- HPC-Bi<sub>2</sub>O<sub>3</sub>, free holes: HSE06 + SOC Seebeck coefficient (1e+18 cm⁻³ doping, 300 K) 665 μV/K, Seebeck coefficient (1e+19 cm⁻³ doping, 300 K) 467 μV/K, Seebeck coefficient (1e+20 cm⁻³ doping, 300 K) 269 μV/K, Seebeck coefficient (1e+21 cm⁻³ doping, 300 K) 73 μV/K
- DyGaO3 (Pnma), at 600 K: r2SCAN κ<sub>L</sub> ∥ a (within one 100 nm grain) 2.8 W/m·K, single-grain lattice thermal conductivity κ<sub>l</sub> (b axis, 100 nm grain) 3.1 W/m·K, lattice contribution to the thermal conductivity along c within one grain of size 100 nm 2.9 W/m·K